First-principles data

- Si3As4 [I-42m]: r²SCAN optical dielectric constant calculated with r2SCAN 12.97
- cubic spinel CdIn2O4: r²SCAN optical dielectric constant calculated with r2SCAN 4.36